* La3HgO2 [Immm]: the Boltzmann equation for a metal (r2SCAN, scaled by Ziman's formula, with PBEsol's spin-orbit correction) resistivity due to phonon scattering at 77 K, calculated with Ziman's formula 12.08 μΩ·cm
* AlB2-type TaB2 [P6/mmm]: r2SCAN meta-GGA photon-energy span of the hyperbolic band 0.00 eV, C* 1, L* colour parameter 86, redness (a*) 1, b* 0.2, ratio of the second-largest to the largest principal plasma energy 0.96